First-principles data

| formula | symmetry | system | theory | remark | result |
|---|---|---|---|---|---|
| cubic GeTiO$_3$ | - | - | rev-vdW-DF2+U | - | extinction coefficient k at 193 nm 2.235 |
| Ga2SiSe | I-42d | - | PBEsol | - | extinction coefficient k at 193 nm 2.454 |
| cesium lithium tantalum sulfide CsLi$_3$Ta$_4$S$_{12}$ | Im$\bar{3}$ | - | PBEsol | - | extinction coefficient k at 193 nm 1.053 |
| Ba$_2$TeSe$_2$ | I4/mmm | - | SG4 | - | extinction coefficient k at 193 nm 1.865 |
| wolframite indium orthotantalate | - | (010) plane strained biaxially by +2% | r²SCAN | doubtful: two programs disagree under PBEsol | extinction coefficient k at 193 nm 1.472 |
| cubic double perovskite strontium aluminum tantalate | - | +2% [110] uniaxial strain | r²SCAN | doubtful: two programs disagree under PBEsol | extinction coefficient k at 193 nm 0.797 |
| rubidium cobalt hydride Rb$_3$CoH$_6$ | Fm$\bar{3}$m | - | PBEsol | - | extinction coefficient k at 193 nm 0.861; mean high-frequency relative permittivity 3.620; static refractive index n(0) averaged over directions 1.903; linear birefringence (e-ray index minus o-ray index) 0.000 |
| ZnMoO4 | P2/c | - | HSE06 | doubtful: two programs disagree under PBEsol | extinction coefficient k at 193 nm 1.444 |
| mercury rhenium fluoride HgReF$_6$ | R$\bar{3}$ | - | PBEsol | doubtful | extinction coefficient k at 193 nm 1.018 |
| InGaB$_2$N$_4$ | P3m1 | - | PBEsol | - | extinction coefficient k at 193 nm 0.911 |
| intermetallic RuPtAl$_2$ | P4/mmm | - | r²SCAN | doubtful: two programs disagree under PBEsol | extinction coefficient k at 193 nm 1.523 |
| lead aluminum tantalum oxide Pb$_2$AlTaO$_6$ | Fm$\bar{3}$m | - | PBEsol | - | extinction coefficient k at 193 nm 2.193; static refractive index n(0) averaged over directions 2.566; linear birefringence (e-ray index minus o-ray index) 0.000 |